DFT results

When a single Zr adatom at an A step (with a square microfacet) of Pt(111) is calculated with r²SCAN+rVV10 (remark: this method missed its lab check on barriers; the adatom is metastable, as it's lower once it enters or rearranges the surface; the program warned about an electronic state; the slab's magnetism may be an artefact), the barrier for descending the step by a hop, from its upper edge is 0.967 eV and the Ehrlich-Schwoebel barrier by a hop (descent saddle less terrace saddle) is 0.909 eV.
When a shorted capacitor of polar (Pca21) Hf0.5Zr0.5O2 (001) on Ti-ended TiN(111) and under Ta(110) (8 cation planes thick, ordered alloy, rock-salt TiN and bcc Ta strained to fit the film, abrupt single-domain model, polarization counted from cubic fluorite, at the top electrode) is calculated with LDA on r²SCAN+rVV10 geometries (remark: the same calculation in r2SCAN+rVV10 missed its lab check; includes any change in the interface's bonding), the change in the electron barrier on polarization switching (pointing away from the electrode minus toward it) is -0.57 eV.
We ran DFT (PBEsol) on the band of the scissor of CH2 bonded to C and S (one mode per cell) at the reacting site after the step EtSH → SEt* + H* (EtSH dissociates at a bond to H) on bare Ru(0001) (1.0 nm² cell) (remark: not checked against measurements; the product may have lower forms) and found that its infrared intensity (per cell, field normal to the surface) is 1.0 km/mol.
We ran r²SCAN+rVV10 on the etch step H2O2(g) → H2O (near the surface, with no covalent bond to it) + O (on the site's neighbour Si and a further Si), with the surface's Si-Si parted (the first reaction of H2O2 near the Si-Si back bond of (*Si)2(*SiH)SiH; biaxially strained by -2%) on Si(100)-(2×1):H with one H per dimer atom (1.14 nm² slab model) and found that its change in the cell's outward dipole (at the transition state, from the surface before the step) is -0.06 e Å.
We ran r²SCAN ΔSCF on HSE06 geometries on a Hf atom (bonded to 5 O at 1.96 to 2.28 Å and 2 H at 2.00 to 2.33 Å; bonded to the added H; 1.5 Å into the amorphous HfO2 from the interface) at an O vacancy with added 2 H (charge 0; 0.6 Å into the amorphous HfO2 from the interface) in a stack of amorphous HfO2 film on amorphous SiO2 (remark: atoms' shifts narrowly missed their lab check; one small model of the interface; includes a wider rearrangement of the stack; the frozen core made Hf's shifts 21% too large in test molecules) and found that its core-level Hf 4f binding-energy shift (relative to the same atom without the defect) is 0.13 eV.
When the etch step (*Ge)SiHCl2 + H2O(g) → *GeH + SiHCl2(OH)(g) (H2O breaking the last Si-Ge back bond) on hydrogen-terminated germanium (111) with one Ge-H bond per top-layer atom (1.25 nm² slab model) is calculated with r²SCAN+rVV10, the Si-O distance at the transition state (a bond that the reaction forms) is 1.79 Å, the Ge-H distance at the transition state (a bond that the reaction forms) is 2.13 Å, the O-H distance at the transition state (a bond that the reaction breaks) is 1.04 Å, the Si-Ge distance at the transition state (a bond that the reaction breaks) is 3.02 Å and the lower bound on the transition state's imaginary frequency is 216 cm-1.
When a tin–nitrogen defect pair (Sn_Ga–N_i) in wurtzite gallium nitride in #186 (charge 0, C1 but nearly Cs symmetry, atom: the defect's N, with 1 N, 2 Ga and 1 Sn as neighbours) is calculated with DFT (r2SCAN), the single-atom (Einstein) wavenumber (stiffest axis, with all other atoms held) is 838 cm-1, the single-atom (Einstein) wavenumber (middle axis, with all other atoms held) is 499 cm-1 and the single-atom (Einstein) wavenumber (softest axis, with all other atoms held) is 474 cm-1.
When WOCl4* → WCl4* + O* over Si-terminated tetragonal WSi2(112) in the presence of 4.8 CH3 per nm² (lateral cell area: 1.24 nm²) is calculated with RPBE//rev-vdW-DF2 (remark: includes a transfer of charge that depends on the cell, and is probably overstated), the activation barrier from the adsorbed reactant is 2.35 eV.